Task: estimate the PBEsol on HSE06 geometries result for Ga on Al's site next to O on N's site in wurtzite AlN in P63mc (charge 0, spin 1/2, about Cs symmetry, nucleus: N with 3 Al at 1.86 to 1.88 Å and 1 Ga at 1.97 Å, 1.97 Å from the atom with the most spin) (remark: this charge is never the stable one).
Answer: a_iso(¹⁴N) 38.5 MHz, nitrogen-14 anisotropic hyperfine parameter (A∥ − a)/2 4.01 MHz, ¹⁴N quadrupole coupling constant e²qQ/h 1.04 MHz and spin density integrated over the atom's Voronoi cell 0.093 electrons

Task: estimate the DD-PBE0 on HSE06 geometries result for a pair made of a nitrogen-on-boron antisite and substitutional aluminum on the boron site in h-boron nitride in P63/mmc (at the measured lattice, charge -1, spin 1/2, about C1 symmetry, nucleus: N with 3 B at 1.44 to 1.50 Å, 1.5 Å from the atom with the most spin) (remark: this charge is never the stable one; a lower, rearranged state exists).
Answer: a_iso(¹⁴N) 25.5 MHz, nitrogen-14 anisotropic hyperfine parameter (A∥ − a)/2 4.07 MHz, ¹⁴N quadrupole coupling constant e²qQ/h 0.76 MHz and spin density integrated over the atom's Voronoi cell 0.083 electrons

Task: estimate the r2SCAN on HSE06 geometries result for a pair made of substitutional manganese on the gallium site and substitutional magnesium on the gallium site in wurtzite gallium nitride in P63mc (charge -1, spin 2, about Cs symmetry, nucleus: N with 1 Mn at 1.89 Å, 2 Ga at 1.92 Å and 1 Mg at 2.09 Å, 1.89 Å from the atom with the most spin) (remark: in a test radical the isotropic part was over 25% off the all-electron value).
Answer: a_iso(¹⁴N) -0.16 MHz and nitrogen-14 anisotropic hyperfine parameter (A∥ − a)/2 -1.83 MHz